r2SCAN+rVV10 gives graphene with an adsorbed Nb_3 cluster (lowest-energy 3D or upright configuration) a minimum Nb-Nb interatomic distance in the cluster of 2.33 angstrom, a shortest adsorbate–C(surface) distance of 2.47 angstrom, a q_B(cluster) of 1.05 e, a net Hirshfeld spin moment of the cluster of 1.3 μB and a metal–support adhesion energy of the whole cluster, with the free cluster held in its adsorbed shape (positive if bound) of 2.23 eV.

r2SCAN+rVV10 gives a 2-atom Nb cluster on α-cristobalite SiO2(101) with 4.9 F per nm² (lowest flat-lying form) (remark: the flat form isn't level) a minimum Nb-Nb interatomic distance in the cluster of 2.23 angstrom, a shortest adsorbate–F(surface) distance of 2.15 angstrom, a q_B(cluster) of 1.03 e, a net Hirshfeld spin moment of the cluster of 0.1 μB and a metal–support adhesion energy of the whole cluster, with the free cluster held in its adsorbed shape (positive if bound) of 1.55 eV.